{"formula": "a Si dangling bond (backed by three O) near the interface of SiO2 on Si(001)", "case": "3.1 Å into the amorphous SiO2 from interface 1, total charge 0, reaction: Si• + HF → Si-F + H", "xc": "HISS + transition-state theory with a kT/h prefactor", "remark": "one path at one site in one model; the products have a lower arrangement; not checked against measurements", "base-10 logarithm of the reverse rate constant (s⁻¹) including zero-point energy at 125 °C": -12.6, "base-10 logarithm of the reverse rate constant (s⁻¹) including zero-point energy at 400 °C": -2.0}
{"formula": "O vacancy near the interface of SiO2 on 4H-SiC, polar (0001)/(000-1) faces", "case": "3.5 Å into the amorphous SiO2 from interface 1, the Si face, (0001), of 4H-SiC against SiO2, total charge 0, reaction: Si-Si + a free H atom → Si• + H-Si, or a bridge of H", "xc": "r2SCAN+rVV10 + transition-state theory with a kT/h prefactor", "remark": "one path at one site in one model; the products have a lower arrangement; not checked against measurements", "base-10 logarithm of the reverse rate constant (s⁻¹) including zero-point energy at 125 °C": -10.1, "base-10 logarithm of the reverse rate constant (s⁻¹) including zero-point energy at 400 °C": -0.5}
{"formula": "vacant O site near the boundary between non-crystalline Hf0.5Zr0.5O2 and non-crystalline SiO2", "case": "1.9 Å into the amorphous Hf0.5Zr0.5O2 from interface 1, total charge +1, reaction: H in the O vacancy → the vacancy + H on a nearby anion", "xc": "r2SCAN + transition-state theory with a kT/h prefactor", "remark": "one path at one site in one model; the products have a lower arrangement; not checked against measurements", "base-10 logarithm of the reverse rate constant (s⁻¹) including zero-point energy at 125 °C": 10.8, "base-10 logarithm of the reverse rate constant (s⁻¹) including zero-point energy at 400 °C": 11.9}